Calculated properties

Compound & Case & Theory & Remark & Result \\
\hline
bcc Mo symmetric tilt Σ9 (114)/[1-10] GB with Ru solute & substituting for Mo 2.6 Å from the boundary plane, one solute atom per 0.84 nm² & r2SCAN & this method missed its lab check & ΔE_seg (bulk Mo substitutional reference, negative = exothermic segregation) -0.30 eV \\
F at the coincidence interface of Mo(110) with Ti-terminated TiN(111) & one solute atom per 0.98 nm², matched at 14:13 surface cells, rotated by 0.8°, TiN strained by 0.2% and -2.7% & RPBE & not checked against measurements; an idealized interface, with no sites tried inside the TiN & segregation energy at the most stable site, relative to a substitutional site in bulk Mo (negative = favorable segregation) -2.58 eV \\
W at the coincidence interface of Mo(110) with Ti(0001) & one solute atom per 1.05 nm², matched at 15:14 surface cells, rotated by 0.4°, Ti strained by 1.4% and -0.6% & RPBE & not checked against measurements; an idealized interface, with no sites tried inside the Ti; the partner has distorted; a lower, rearranged form isn't counted & segregation energy at the most stable site, relative to a substitutional site in bulk Mo (negative = favorable segregation) -0.30 eV \\
P at the Mo/SiO2 coincidence phase boundary, (110) plane of Mo against the O-terminated (0001) plane of α-quartz SiO2 & substituting for Mo 0.9 Å from the interface plane, one solute atom per 1.19 nm², matched at 17:6 surface cells, rotated by 4.7°, SiO2 strained by -0.9% and -4.3% & r2SCAN & not checked against measurements; an idealized interface, with no sites tried inside the SiO2; the partner has distorted & ΔE_seg (bulk Mo substitutional reference, negative = exothermic segregation) -1.21 eV \\
chlorine segregated at the Mo(110)∥Si-terminated 3C-SiC(111) coincidence interface & one solute atom per 0.84 nm², matched at 6:5 surface cells, rotated by 19.5°, SiC strained by 2.3% and 0.2% & r2SCAN & not checked against measurements; an idealized interface, with no sites tried inside the SiC & segregation energy at the most stable site, relative to a substitutional site in bulk Mo (negative = favorable segregation) -2.62 eV \\
In at the coincidence interface of Mo(110) with Al-terminated α-Al2O3(0001) & one solute atom per 0.77 nm², matched at 11:4 surface cells, rotated by 7.1°, Al2O3 strained by 2.4% and -3.9% & PBEsol & not checked against measurements; an idealized interface, with no sites tried inside the Al2O3; the cell's two interfaces act on each other across the thin layer & segregation energy at the most stable site, relative to a substitutional site in bulk Mo (negative = favorable segregation) -1.09 eV \\
Ti at the Mo(110)/TaN(0001) coincidence interface with Ta-terminated WC-type TaN & one solute atom per 1.05 nm², matched at 15:14 surface cells, rotated by 0.4°, TaN strained by 1.4% and -0.7% & r2SCAN & not checked against measurements; an idealized interface, with no sites tried inside the TaN & segregation energy at the most stable site, relative to a substitutional site in bulk Mo (negative = favorable segregation) 0.12 eV \\
Sn at the coincidence interface of Mo(110) with β-Si3N4(0001) & substituting on the most compressed Mo site, one solute atom per 1.05 nm², matched at 15:2 surface cells, rotated by 19.5°, Si3N4 strained by 3.6% and 1.5% & r2SCAN & not checked against measurements; an idealized interface, with no sites tried inside the Si3N4 & ΔE_seg (bulk Mo substitutional reference, negative = exothermic segregation) 0.94 eV \\